compound  space group  theory  result
Cu₂PbO₂  C2/c, #15  r2SCAN meta-GGA  ρ_calc 8.09 g cm⁻³; energy above the convex hull of competing phases 15 meV/atom; E_coh 4.05 eV atom⁻¹
Ti2VIn  Cmcm  r2SCAN meta-GGA  ρ_calc 6.16 g cm⁻³; energy above the convex hull of competing phases 22 meV/atom; E_coh 4.28 eV atom⁻¹; Fermi-level density of states 0.35 per eV per atom
MnKRbCl₄  P2₁/m, #11  r²SCAN+U+rVV10  ρ_calc 2.54 g cm⁻³; energy above the convex hull of competing phases 47 meV/atom
NbIrTe₄ (niobium iridium tetratelluride)  P2/m, #10  r²SCAN+rVV10  ρ_calc 8.08 g cm⁻³; energy above the convex hull of competing phases 184 meV/atom; E_coh 4.35 eV atom⁻¹; Fermi-level density of states 0.31 per eV per atom